Calculated properties

nitrogen-deficient layered hexagonal AlN (no buckling allowed) with Be at a cation fraction of 12.5% compensated by vacancies at 4.17% of the nitrogen positions, stress-free, one quasi-random Al42Be6N46 cell
functional: r2SCAN+rVV10
mean Al charge state from Bader partitioning, positive for electron loss: 2.52 e
mean Be charge state from Bader partitioning, positive for electron loss: 1.74 e
mean N charge state from Bader partitioning, positive for electron loss: -2.53 e

2H-WS2 (P63/mmc), Cr on W's site
functional: DD-RSH-CAM
remark: less sure for a partly filled d or f shell; this method missed its lab check
acceptor ionization energy (0/1−): 0.82 eV
E$_{c}$ − ε(0/1−): 0.80 eV

GeMe4 adsorbed on hydroxylated α-Al2O3(0001), with 15.3 bridging OH per nm², coverage 0.73 per nm², intact
functional: HSE06-D3//r2SCAN+rVV10
remark: not checked against measurements
E$_{ad}$ (negative values indicate attraction to the surface): -0.55 eV

asymmetric 52.2° grain boundary (5 -11 3)/(-5 -9 7) (Σ31) in bcc W
functional: PBEsol + Landauer transport
remark: the same calculation in r2SCAN missed its lab check
resistance–area product (RA): 1.34 fΩ m²
mean probability of electron backscattering into the (5 $\bar{1}$1 3) grain for incidence from that grain: 55.5 %
mean probability of electron backscattering into the ($\bar{5}$ $\bar{9}$ 7) grain for incidence from that grain: 54.9 %
area-normalised Landauer conductance, G/A: 0.4135 ×10¹⁵ S/m²

bare NiSi(010), in the setting Pnma, whose b is the shortest axis, Cl atom (bonded to Si) of intact adsorbed SiCl4, coverage 0.89 per nm²
functional: r2SCAN+rVV10
remark: the thin slab distorts; the surface is metastable, as it has a lower form; at best metastable, as a reacted form is lower
bond length d(Cl-Si): 2.05 Å
height along the surface normal, measured from the adsorbate-free slab's topmost heavy atom: 4.0 Å

amorphous-phase Ga$_{2}$O$_{3}$, Ga atom (neighbours O at 1.88, 1.91, 1.93 and 2.09 Å; H at 1.69 Å; nearest metal Ga at 2.84 Å; 1.69 Å from the defect) at an O vacancy holding one H (charge 0; as H on metal; the missing O was bonded to 3 Ga; nearest metals Ga at 1.6 Å, Ga at 1.8 Å, Ga at 2.0 Å, Ga at 3.2 Å and Ga at 3.4 Å)
functional: HSE06 on r2SCAN geometries
remark: not checked against measurements; a learned potential made the glass; this method's Ga and In couplings were 30 to 70% too small in two measured radicals; the isotropic part lacks core polarization; this form is never the stable one in HSE06
⁶⁹Ga isotropic hyperfine coupling constant: 1005 MHz
⁶⁹Ga principal HFCC (smallest in magnitude): 969 MHz
⁶⁹Ga HFC tensor principal value of intermediate magnitude: 971 MHz
largest-magnitude principal value of the ⁶⁹Ga hyperfine tensor: 1074 MHz

reactant complex of the gas-phase ligand exchange Cu(Me-amd) + BH3 → CuH + BH2N(C(CH3)(NCH3))(CH3), singlet; Me-amd: N,N'-dimethylacetamidinate
functional: r2SCAN-D4//ωB97X-D3(BJ)
remark: not checked against measurements
relative enthalpy at 298 K (vs. separated reactants): -164.3 kJ mol⁻¹

fluorine incorporated in place of oxygen in a low-density amorphous InGaZnO$_{4}$ network (mass density 4.75 g/cm³), at an O site originally bonded to Ga at 1.83 Å, In at 2.10 Å, In at 2.21 Å
functional: DD-PBE0
remark: a learned potential made the glass; not checked against measurements; one site in one model
V_O filling energy per ½F$_{2}$ (charge 0 vacant, +1 occupied, ε$_{F}$ at the CBM, negative if energy is released): -3.27 eV
V_O filling energy per ½F$_{2}$ (charge +2 vacant, +1 occupied, ε$_{F}$ at the CBM, negative if energy is released): -5.94 eV

AlMe2Cl adsorbed on bare hexagonal La2O3(0001), coverage 0.83 per nm², intact
functional: RPBE-D3//r2SCAN+rVV10
remark: not checked against measurements; counts from the monomer, though the vapour can be largely dimers
E$_{ad}$ (negative values indicate attraction to the surface): -2.26 eV

copper (#225), H$_{i}$ migration, no tunneling, under 1 bar of H2, as if the solution stayed dilute and no compound formed
functional: RPBE + harmonic transition-state theory on rescaled r2SCAN geometries and vibrations
remark: the same calculation in r2SCAN missed its lab check on activation energies
log10 P (permeability in atoms/m/s, T = 100 °C): 6.8
log10 P (permeability in atoms/m/s, T = 400 °C): 12.4
log10 P (permeability in atoms/m/s, T = 800 °C): 15.1

interface model of orthorhombic Hf$_{0.5}$Zr$_{0.5}$O$_{2}$(100) on a-SiO$_{2}$, Hf atom (bonded to 6 O at 2.04 to 2.22 Å; 2.2 Å from the defect's centre; 1.5 Å into the orthorhombic Hf0.5Zr0.5O2 from the interface) at an O vacancy (charge +2; 0.4 Å into the orthorhombic Hf0.5Zr0.5O2 from the interface) in a stack
functional: r2SCAN ΔSCF on HSE06 geometries
remark: atoms' shifts narrowly missed their lab check; one small model of the interface; the alloy is an ordered stand-in; atoms move off their sites; the frozen core made Hf's shifts 21% too large in test molecules
core-level Hf 4f binding-energy shift (relative to the mean line inside the orthorhombic Hf0.5Zr0.5O2 without the defect): 0.90 eV

clean (001) face of TiSi$_{2}$ in the C54 structure, surface Ti atom (bonded to 7 Si, and to C of the adsorbate; 0.1 Å above the adsorbate-free surface's top heavy atom) beside intact adsorbed AlMe3, coverage 0.64 per nm²
functional: r2SCAN on r2SCAN+rVV10 geometries
remark: the thin slab distorts; the surface is metastable, as it has a lower form; a bond of the surface opens
ground-state q$_{Bader}$(Ti): 1.29 e
Q$_{Bader}$ of Ti (final state, incl. core-hole charge): 0.90 e